NbTiMoS6 (P3m1) (under biaxial strain of -2% in the (0001) plane) was studied in rVV10 (remark: doubtful: the average over energy may be far from the value at the Fermi level itself, and can even change the other way), where its near-Fermi-level density of states (DOS, window half-width ≈ 0.2 eV) equals 0.446 states/eV per atom.